Simulation summary

At the r²SCAN+rVV10 level, the (001) surface of NaReO4 (I41/a) (11.5 Å film) shows an ionization energy of 8.41 eV.